Computed values

| Crystal | System | Functional | Remark | Reaction energy (each species adsorbed separately) [eV] |
|---|---|---|---|---|
| reaction Ru(PhEt)(chd)* → Ru(cyclo[C(CHCH3)CHCHCHCHCH])(chd)* + H* on Ru(10-11) | PhEt: ethylbenzene, chd: 1,3-cyclohexadiene | r²SCAN+rVV10//rev-vdW-DF2 | this method puts whole depositions too far uphill | -3.83 |
| the reaction cyclo[C(CH2CH3)CH2CH2CH2CH]* → cyclo[C(CH2CH3)CH2CH2CHCH]* + H* on Al/Ni-terminated NiAl(110) | - | optB88-vdW//rev-vdW-DF2 | not checked against measurements | 0.59 |